{"compound": "Mo(110) (clean surface)", "system": "C atom (in C8H10O2Ru; bonded to 2 H, C and Ru; one of 2 alike) of the adsorbed product of the step Ru(dmbd)(CO)3 → Ru(dmbd)(CO)2* + CO* (dmbd = 2,3-dimethylbutadiene), coverage 0.89 × 10¹⁴ cm⁻²", "method": "PBEsol ΔSCF on r2SCAN+rVV10 geometries", "remark": "its lab check passed, but had no case like this; the product may have lower forms", "C 1s binding energy (referenced to the Fermi level, calibrated to one measured line) [eV]": 283.73}
{"compound": "gaseous Si(OH)3(OMe)", "system": "name: trihydroxy(methoxy)silane", "method": "binary-encounter-Bethe (BEB) theory on Hartree-Fock orbitals with an ωB97M-V threshold", "remark": "not checked against measurements", "electron-impact ionisation rate coefficient for Maxwellian electrons at kT = 2 eV [m³/s]": 8.8e-17, "electron-impact ionisation rate coefficient for Maxwellian electrons at kT = 3 eV [m³/s]": 1e-15, "electron-impact ionisation rate coefficient for Maxwellian electrons at kT = 5 eV [m³/s]": 8.8e-15, "electron-impact ionisation rate coefficient for Maxwellian electrons at kT = 10 eV [m³/s]": 5.9e-14}
{"compound": "Y(Hf) substitutional point defect at the 180° domain wall with (100) wall plane in FE orthorhombic Pca2_1 HfO₂", "system": "unflipped tetragonal distortion, zero polar-layer shift across the wall, q = -1, defect at x = 0, y = 0, z = 0 of the nonpolar parent cell, areal density 1/(51 Å²) on the wall", "method": "r2SCAN+rVV10", "d_min(Y) at the lowest-energy domain-wall site [Å]": 2.16, "Bader charge of Y at its most stable site at the domain wall [e]": 2.25, "shortest bond length of Y in the energetically favored domain [Å]": 2.14, "q_Bader(Y) in the preferred domain [e]": 2.24}
{"compound": "hydroxylated m-HfO₂(-111) slab with 2.3 singly coordinated and 2.3 bridge-bonded OH groups per nm² of surface", "system": "surface Hf atom (bonded to 6 O, and to I of the adsorbate; 1.8 Å below the adsorbate-free surface's top heavy atom; one of 3 alike) beside reacted HfI4 (split into HfI3 (on Hf and O) and I (on Hf)), coverage 0.76 × 10¹⁴ cm⁻²", "method": "PBEsol ΔSCF on r2SCAN+rVV10 geometries", "remark": "its lab check passed, but had no case like this; other products may be lower; less sure for a transition metal in a compound", "Hf 4f7/2 CLS relative to the substrate component [eV]": 0.06}
{"compound": "tetragonal (P42/nmc) Hf0.5Zr0.5O2 with S on 3.12% of the anion sites", "system": "zero stress, one Hf₁₆Zr₁₆O₆₂S₂ special quasirandom structure (SQS)", "method": "DFT-LDA", "remark": "not checked against measurements; the tetragonal cell is distorted, and is tetragonal only on average", "pseudocubic short-axis length [Å]": 5.061, "middle pseudocubic lattice parameter [Å]": 5.083, "longest pseudocubic lattice constant [Å]": 5.167}
{"compound": "gas-phase reaction InH3(NHMe2) → InH3 + HNMe2", "method": "a collision-limit estimate on PBE0-D3(BJ)", "remark": "not checked against measurements", "common logarithm of an upper bound on the high-pressure-limit rate constant in s⁻¹ at 200 °C": 7.5, "common logarithm of an upper bound on the high-pressure-limit rate constant in s⁻¹ at 300 °C": 9.1, "common logarithm of an upper bound on the high-pressure-limit rate constant in s⁻¹ at 400 °C": 10.2}
{"compound": "the gas-phase reaction PMe2(OEt) → PMe2 + OEt", "method": "PBE0-D3(BJ)", "d(P-O) to the leaving ligand in the reactant [Å]": 1.654, "Wiberg-Mayer bond order to the leaving group (total)": 0.82, "relaxed force constant of the bond that breaks [N/m]": 396, "QTAIM charge of the leaving ligand in the reactant [e]": -0.77, "electronic bond dissociation energy without fragment relaxation [kJ mol⁻¹]": 355}
{"compound": "cyclo[C(CH₂CH₃)(SiH)CHCHCHCH]* → cyclo[C(CH₂CH₃)(Si)CHCHCHCH]* + H* on the Si-terminated (111) surface of NiSi₂", "method": "rev-vdW-DF2", "remark": "not checked against measurements", "ΔE_rxn (species adsorbed separately) [eV]": 0.13}
{"compound": "rutile SnO2", "space_group": "P42/mnm", "system": "Sc on Sn's site, charge -1, atom: Sn with 6 O at 2.04 to 2.08 Å, 3.2 Å from the defect", "method": "PBEsol ΔSCF on r2SCAN geometries", "remark": "such values missed their lab check, which had only other elements", "Sn 3d binding energy shift with respect to the pristine bulk [eV]": -0.46}
{"compound": "Ir(111) (clean surface)", "system": "O atom (bonded to H and C) of intact adsorbed EtCOOH, coverage 0.98 × 10¹⁴ cm⁻²", "method": "PBEsol ΔSCF on r2SCAN+rVV10 geometries", "remark": "not checked against measurements", "core-level O 1s binding-energy shift (relative to O bonded to H and C in gaseous EtCOOH, after adding the adsorbate-free surface's work function) [eV]": -1.36}
{"compound": "the gas-phase addition RuO4 + H2 → RuH(O)3(OH)", "method": "ωB97X-D3(BJ)", "singlet TS entropy relative to isolated reactants (T = 298 K, p = 1 bar) [J/(mol K)]": -100.6, "ΔZPE‡ (singlet, relative to separated reactants) [kJ mol⁻¹]": 9.3}
{"compound": "wurtzite ZnO with Li on 8.33% of the cation sites and Sc on 8.33% of the cation sites", "system": "stress-free, one quasi-random Zn40Li4Sc4O48 cell, single domain", "method": "r2SCAN+rVV10", "remark": "not checked against measurements", "elastic stiffness constant C11 [GPa]": 191, "elastic stiffness constant C12 [GPa]": 121, "elastic stiffness constant C13 [GPa]": 101, "elastic stiffness constant C33 [GPa]": 154, "elastic stiffness constant C44 [GPa]": 37}
{"compound": "CuAu-ordered Ga₀.₅Al₀.₅As", "system": "Si at an interstitial site, alloy with ordered site occupancies", "method": "DD-RSH-CAM", "remark": "the guest may have taken a host atom's site", "shortest Si–As bond length, q = +4 [Å]": 2.37}
{"compound": "PH₃ adsorbed on a bare RuAl(110) slab", "system": "coverage 1.00 × 10¹⁴ cm⁻², molecular state", "method": "vdW-DF2", "remark": "the same calculation in r2SCAN+rVV10 missed its lab check; at best metastable, as a reacted form is lower in r2SCAN+rVV10", "adsorption energy (negative if bound) [eV]": -1.18}
{"compound": "surface reaction CH₃CH_ads → CH₃_ads + CH_ads at the Co/Si-terminated (100) surface of CoSi", "method": "harmonic transition-state theory on r2SCAN+rVV10//rev-vdW-DF2", "remark": "the same calculation in rev-vdW-DF2 missed its lab check on barriers; the slab's lower magnetic state isn't used", "log10 of the forward rate constant in s⁻¹ at 200 °C": 0.7, "log10 of the forward rate constant in s⁻¹ at 300 °C": 2.9, "log10 of the forward rate constant in s⁻¹ at 400 °C": 4.6, "base-10 logarithm of the per-site reverse rate constant in s⁻¹ at 300 °C and unit coverages": 2.5}
{"compound": "splitting of surface-bound CH₃CHCH₃ into surface-bound CH₃CCH₃ and one hydrogen adatom on the silicon/titanium-terminated (131) face of C54 TiSi₂ (a-axis shortest, c-axis longest)", "method": "r2SCAN+rVV10//rev-vdW-DF2", "remark": "not checked against measurements", "ΔE_rxn (species adsorbed separately) [eV]": 0.25}
{"compound": "amorphous indium gallium zinc oxide with an atomic ratio of In:Ga:Zn = 2:3:1", "system": "In atom (bonded to 6 O; 3.22 Å from the defect) at an O vacancy holding two H (charge 0; as two H on metals; the missing O was bonded to 1 In and 2 Ga; nearest metals Ga at 1.8 Å, In at 2.1 Å, Ga at 2.5 Å, Zn at 3.3 Å and Ga at 3.4 Å)", "method": "LAK on r2SCAN geometries", "remark": "such values missed their lab check, which had only other elements; a learned potential made the glass", "¹¹⁵In quadrupolar coupling constant C_Q [MHz]": -215}
{"compound": "L21 Ni₂NbAl", "system": "structure optimized with r2SCAN", "method": "r2SCAN + Boltzmann transport with a constant mean free path", "remark": "this method missed its lab check; the lattice has imaginary phonons at 295 K in one or more functionals", "Hall carrier concentration nH at 295 K (from the magnitude of the mean RH) [×10²² cm⁻³]": 2.08, "carrier Hall mobility normalised to a mean free path of 1 nm at 295 K [cm²/Vs]": 2.39}
{"compound": "amorphous form of InGaZnO₄", "system": "O atom (bonded to 2 In, 1 Ga and 1 Zn; 3.22 Å from the defect) at interstitial H (charge +1; as a hydroxyl; nearest metals In at 2.6 Å, In at 2.7 Å, Ga at 3.0 Å, Ga at 3.0 Å and Zn at 3.4 Å)", "method": "r2SCAN meta-GGA", "remark": "such values missed their lab check; a learned potential made the glass", "C_Q(¹⁷O) [MHz]": 2.80, "η (EFG)": 0.87}
{"compound": "freestanding (111)-oriented nonpolar Pbcn Hf₀.₅Zr₀.₅O₂ thin film with a thickness of 5 cation layers", "system": "indexed with a = 4.9 Å, b = 5.7 Å, c = 5.2 Å, alternating Hf/Zr layers, coverage of 2 H₂O per 48 Å² surface cell on each side", "method": "r2SCAN+rVV10", "remark": "not checked against measurements; sensitive to the arrangement of H", "CN_eff (cation layer 1 from the higher-E_vac side)": 5.5, "CN_eff (cation layer 2 from the higher-E_vac side)": 5.8, "CN_eff (cation layer 3 from the higher-E_vac side)": 5.8, "CN_eff (cation layer 4 from the higher-E_vac side)": 5.8, "CN_eff (cation layer 5 from the higher-E_vac side)": 5.5}
{"compound": "the gas-phase dissociative electron attachment e⁻ + TiCl3(acac) → TiCl2(acac)⁻ + Cl", "system": "acac: acetylacetonato", "method": "PBE0-D3(BJ)//ωB97X-D3(BJ)", "remark": "not checked against measurements; a ground state's spin is unsure", "thermochemical threshold Eth(0 K) [eV]": 1.52}
{"compound": "MgCl₂ surface with (10-14) orientation", "system": "reaction MgH2* → Mg vacancy + MgH2(g) at a top Mg atom (originally bonded to 5 Cl), simulation cell with a 1.56 nm² cross-section parallel to the surface", "method": "HSE06-D3(BJ)//r2SCAN+rVV10", "remark": "not checked against measurements", "desorption energy (E_des) of the etch product [eV]": 2.75}
{"compound": "amorphous indium gallium zinc oxide (In:Ga:Zn = 4:2:3 in atomic ratio) with interstitial hydrogen", "system": "168-atom model no. 6, EF = E_CBM, chemical potential from ½H₂", "method": "HSE06 hybrid DFT", "remark": "a learned potential made the glass; the activation energy is too high, to judge by measurements", "formation plus migration energy for long-range diffusion, from the lowest-energy site, charge state +1 [eV]": 0.06}
{"compound": "CCHCHCCCO* → CCHCHCC* + CO* on Rh(211)", "method": "r2SCAN+rVV10//rev-vdW-DF2", "remark": "the same calculation in rev-vdW-DF2 missed its lab check; the slab's lower magnetic state isn't used", "activation barrier relative to the adsorbed reactant [eV]": 0.32}